{"formula": "Bi₃P", "sg": "Cm, No. 8", "xc": "PBE", "mean distance from the P site to its 3 nearest neighbours [Å]": 2.767}